Computed values

PBEsol predicts that Al₆InP₇ in R3m, no. 160 has a transverse speed of sound in a polycrystal of 3.946 km/s and an elastic Debye temperature of 473.6 K.
PET-OMat-S (machine-learned potential) gives Pb6S5 in C2/m a volume of 28.2 Å³/atom.
PBEsol predicts that Y₄ScInSb₆ in Cm, no. 8 has a lowest optical phonon at the zone centre (negative if imaginary) of 24.99 cm⁻¹.
r2SCAN gives AlNaAsH in P6₃mc, no. 186 (at 9 GPa) (remark: without LO-TO splitting) a highest zone-center phonon of 1819 cm-1.